HSE06, as a correction to r²SCAN+rVV10 predicts that the AsCuGa2Se2(001) surface (I-4m2) has an ionisation energy (IE) of the most stable crystal face calculated with HSE06 of 5.13 eV and an E_vac − EC (HSE06) of 4.09 eV. HSE06 predicts that CaMgZnN2 (P3m1) has a magnetic moment of 0.00 Bohr magnetons per atom. r²SCAN predicts that GaRh4Si3 (R3) has an elastic shear modulus of 77 GPa and an elastic modulus (E) of 205 GPa. r²SCAN gives Fe3GaTa2 (P63/mmc) an E_form of -0.21 eV atom⁻¹. r²SCAN+rVV10 predicts that AlIn2P3 (Cc) has an elastic shear modulus of 39 GPa and an elastic modulus (E) of 100 GPa. HSE06 gives Ag2GeHgS3Te (Cm) a theoretical energy band gap of 0.83 eV. r²SCAN+rVV10 predicts that CaLa2Se4 (I-42d) has an atomic volume of 26.1 Å3/atom. r²SCAN+rVV10 gives Ba2In (Pnma) (remark: the magnetic order is undecided) a max. atomic moment of 0.09 μB, a volume magnetization μ0M of 0.03 T and a magnitude of the spin polarization at the Fermi level of 12 %. HSE06 predicts that OsSbSe (P21/c) has a theoretical direct band gap of 1.93 eV. r²SCAN gives the (001) surface of Li2SrCoO4 (I-42m) (remark: may be polar) a surface energy per unit area of 1.20 J/m². the study of doping limits (r²SCAN, against HSE06's band edges) gives N4SnSr4 (P-1) an n-type doping limit below the conduction band minimum of -0.57 eV and a p-type pinning energy relative to the VBM of 1.06 eV. RPBE gives the Al2Mn(001) surface (P4/mmm) (remark: on (001), next to Al) an E_ads(dissociated H2, adjacent fragments, RPBE) of -0.54 eV. r²SCAN+rVV10 predicts that Ge8SSe7 (P-1) has an elastic shear modulus of 20 GPa and an elastic modulus (E) of 50 GPa. r²SCAN gives BiMg2O4 (P2221) a bulk elastic modulus of 121 GPa. r²SCAN gives the (0001) surface of Ti5C4O (R-3m) a surface energy per unit area of 1.38 J/m². r²SCAN gives La3RuSn (Pm) a ρ of 6.90 g/cm³, an energy relative to competing phases of 26 meV per atom, a cohesive energy Ec of 4.88 eV atom⁻¹ and a total DOS at the Fermi energy of 0.66 per eV per atom. r²SCAN predicts that Nb2O7Sr3 (Cmcm) has an E_form of -3.08 eV atom⁻¹. r²SCAN+rVV10 predicts that the (10-1) surface of Nb2Se2S (P21/m) has an E_vac − EF of 4.79 eV. r²SCAN gives the Ag2HgPbSTe3(010) surface (Cm) (remark: on (010), next to Ag and S) an Ea(H2(g) dissociative adsorption, r2SCAN) of 1.22 eV and a H2 dissociation TS energy (r2SCAN) of 1.22 eV. r²SCAN+rVV10 gives Mg7Tl5 (Cmmm) an elastic shear modulus of 7 GPa and an elastic modulus (E) of 19 GPa. r²SCAN+rVV10 predicts that Ge4S6Si (Cc) has a magnetic moment of 0.00 Bohr magnetons per atom. HSEsol predicts that Be15CdHg16Te32 (I-4) has a theoretical band gap including spin-orbit coupling of 1.52 eV, a ρ of 7.11 g/cm³ and an energy relative to competing phases of 20 meV per atom. r²SCAN+rVV10 predicts that AgCdCuSe3SiTe (P1) has an atomic volume of 24.9 Å3/atom. r²SCAN+rVV10 gives BrCl2Cr (C2/m) (remark: the magnetic order is undecided) a max. atomic moment of 2.72 μB, a volume magnetization μ0M of 0.37 T and a lowest energy among non-FM spin configurations, referenced to FM of 0.0 meV per magnetic atom. r²SCAN+rVV10 predicts that a neutral Te vacancy in CdZnTe2 (I-42d) (Te-rich) has an E_form of 2.89 eV. r²SCAN predicts that Heusler-type trimanganese silicide has a bulk elastic modulus of 194 GPa. r²SCAN predicts that Ti3C2As (P63/mmc) has a magnetic moment of 0.00 Bohr magnetons per atom. HSEsol gives beta-HgS (F-43m) a magnetic moment of 0.00 Bohr magnetons per atom. r²SCAN predicts that the Ge4NP15Si4Zn8(01-2) surface (P1) has a surface energy per unit area of 0.91 J/m². r²SCAN predicts that the AgGa2Li2(0001) surface (R-3m) has an E_vac − EF of 2.65 eV. the study of a defect (r²SCAN, against HSE06's band edges) predicts that the Ag interstitial (Ag_i) in Ca3MoO6 (R-3) has a defect formation energy at mid-gap under the most favorable growth conditions of 2.25 eV and an E_f(Ag_i) at EF = E_VBM + Eg/2 with μ_Ag at its elemental value of 2.25 eV. r²SCANh predicts that WAl31Bi16P16 (C2) (remark: the magnetic order is undecided) has a magnetic moment of 0.02 Bohr magnetons per atom.